Task: estimate the DFT (r2SCAN) result for NaBaGdWO₆ (F4̄3m).
Answer: calculated band gap 2.90 eV

Q: What does hybrid DFT (HSE06) give for CsZnGaF₆ (Imma)?
A: The calculated band gap is 6.49 eV.

Q: What does r2SCANh give for La₄N₂Te₃ (C2/m)?
A: The calculated band gap is 1.61 eV.

Task: estimate the hybrid DFT (HSE06) result for Pt₂InSe₃ (R3̄m).
Answer: calculated band gap 0.51 eV